First-principles data

Formula	Space group	Case	Functional	Bulk modulus [GPa]
orthorhombic NiCoZr	Cmcm	in the unit cell of TaCoNi	MACE-MPA-0 (machine-learned potential)	242
monoclinic CdZn2Be3Se3Te3	Cm	-	PET-MAD-S 1.6 (machine-learned potential)	53
Co2AlSi2	P-3m1	-	PBEsol	193
tetragonal AlNa2BO4	I-4	-	SevenNet-l3i5 (machine-learned potential)	100
InGaAl8As4P6	Pm	-	PET-MAD-S 1.6 (machine-learned potential)	72
tetragonal RuMnLuGe2	I-4m2	-	MACE-MPA-0 (machine-learned potential)	134
monoclinic CaKSbBr2Cl4	C2	-	PET-OMat-S (machine-learned potential)	12
orthorhombic AgNiF4	Cmmm	-	PBEsol	88
rhombohedral KB2SbO6	R-3	-	SevenNet-0 (machine-learned potential)	51
A15 Nb3Pt	Pm-3n	-	MACE-MPA-0 (machine-learned potential)	201
monoclinic Al2In2P3Sb	Cm	-	r2SCAN	69
cubic ReNaF6	Fm-3m	-	SevenNet-0 (machine-learned potential)	26